According to WC, Ta2HfC3 (space group P-3m1, #164) has a formation energy of -0.88 eV/atom. According to LAK, Sc3InN4 (space group C2/m) (C2/m order with 46% unlike pairs) (remark: doubtful: it includes the strain energy of another functional's geometry) has a formation energy of -1.53 eV/atom. According to PBE+D3(BJ), Mo2SSe2Te (space group P3m1, #156) has a formation energy of -0.63 eV/atom. According to vdW-DF, Na2NbSbO6 (space group R-3) (R-3 order with 100% unlike pairs) (remark: doubtful: it includes the strain energy of another functional's geometry) has a formation energy of -2.08 eV/atom.